{"formula": "ScZrPd14", "sg": "P4/mmm", "xc": "DFT-r2SCAN", "quadrupole coupling size (Zr) [MHz]": 5.84, "highest NQR line (Zr) [MHz]": 1.75}